C2NNa2P [Pmm2] was studied in r²SCAN (remark: doubtful: the cell and its end members may not have kept one structure), where its mixing energy relative to NaCN and NaCP in the Pmmn structure equals 77.92 meV/atom.